Calculated properties

Task: estimate the HSE result for CdZnSb₂ in No. 19.
Answer: computed band-gap energy 0.5 eV